Simulation summary

Calculations on intermetallic La₂In₃ (space group Fdd2) with r2SCAN meta-GGA yield a spectral width of the indefinite-permittivity range of 0.00 eV and an average interband ε₂ between 800 and 2500 nm of 33. Calculations on intermetallic MgAg₄Ga₂ (space group Fddd) with r2SCAN meta-GGA yield a spectral width of the indefinite-permittivity range of 0.00 eV and an average interband ε₂ between 800 and 2500 nm of 54. With r2SCAN+rVV10, we obtain for RhIn6Sb2 (space group P-62m) a spectral width of the indefinite-permittivity range of 0.00 eV and an average interband ε₂ between 800 and 2500 nm of 64. Calculations on intermetallic SrPd₂InSn (space group P2₁/m) with r2SCAN meta-GGA yield a spectral width of the indefinite-permittivity range of 0.00 eV and an average interband ε₂ between 800 and 2500 nm of 35. Calculations on intermetallic LaAg₉Zn₃ (space group C2/m) with r2SCAN meta-GGA yield a spectral width of the indefinite-permittivity range of 0.00 eV and an average interband ε₂ between 800 and 2500 nm of 51. Calculations on intermetallic MgPd₅Al₆ (space group Cmmm) with r2SCAN meta-GGA yield a spectral width of the indefinite-permittivity range of 0.00 eV and an average interband ε₂ between 800 and 2500 nm of 22. Calculations on La3AuN (space group P4/mbm) with r2SCAN+rVV10 yield a spectral width of the indefinite-permittivity range of 0.00 eV and an average interband ε₂ between 800 and 2500 nm of 31. Calculations on the yttrium cobalt ruthenium silicide YCoRuSi₂ (space group I-4m2) with r2SCAN meta-GGA yield a spectral width of the indefinite-permittivity range of 0.00 eV and an average interband ε₂ between 800 and 2500 nm of 21.